Calculated properties

Al$_5$N$_4$As (space group Cm, #8), substitutional Se impurity at the N site (site 1 of 2), 1 in 12 | BLYP | electronic DOS in a window of about ±0.4 eV centered on the Fermi energy 0.100 states/eV per atom
SnSeTe (space group Pnma, #62), (010) face, 6.0 Å film | r2SCAN | ionisation energy 5.3 eV
SrPt$_3$Si$_2$ (space group P6$_3$/mmc, #194) | OFR2 (remark: doubtful: it includes the strain energy of another functional's geometry) | E$_f$ -0.8 eV atom⁻¹
germanium phosphide (GeP) (space group R3m, #160), 2D form, 1 layer | HSE06+BSE | binding energy E$_b$ of the lowest-energy direct exciton 0.499 eV | E$_{opt}$ (first bright exciton) 2.458 eV
Sc$_4$AsSb$_2$Bi (space group P2/m, #10), neutral Bi-on-Sc antisite (next to 1 As, 2 Bi and 3 Sb), 32-atom cell, from the pure elements | WC (remark: doubtful: it includes the strain energy of another functional's geometry) | formation energy E$_f$ 3.2 eV
Zr$_4$Rh$_4$In$_3$Ga (space group Imm2, #44) | LAK | electronic DOS in a window of about ±0.4 eV centered on the Fermi energy 0.653 states/eV per atom
Pd3Se2 (space group Cmcm), (100) surface, 3.6 Å film | r²SCAN+SOC (remark: doubtful: it includes the strain energy of another functional's geometry) | surface formation energy 0.3 J/m²
Pb2MgGeSe3S (space group Pmm2) | HSE06 | a-axis lattice constant 4.021 Å | unit cell dimension b 5.933 Å | lattice parameter c 8.378 Å | calculated density 6.484 g/cc | average nearest-neighbor distance ⟨d$_{NN}$⟩ 2.765 Å | average nearest-neighbor distance around S (CN = 6) 2.874 Å